First-principles data

r²SCAN + a Boltzmann size-effect model gives CrB-type scandium monosilicide ((101)-oriented single crystal, current direction [101̄], completely diffuse boundary scattering at the surfaces) (remark: not checked against measurements; its bulk resistivity comes from a calculation that missed its lab check) a thin-film resistivity at 295 K and 5 nm thickness of 59.1 μΩ-cm, a thin-film resistivity at 295 K and 10 nm thickness of 45.2 μΩ-cm and a thin-film resistivity at 295 K and 20 nm thickness of 37.5 μΩ-cm. r²SCAN + a Boltzmann size-effect model predicts that RhSi in Pnma ((111) top surface, current in that plane and perpendicular to [1-10], single crystal with fully diffuse surfaces) (remark: not checked against measurements; its bulk resistivity comes from a calculation that missed its lab check) has a thin-film resistivity at 295 K and 5 nm thickness of 109 μΩ-cm, a thin-film resistivity at 295 K and 10 nm thickness of 88.8 μΩ-cm and a thin-film resistivity at 295 K and 20 nm thickness of 78.8 μΩ-cm.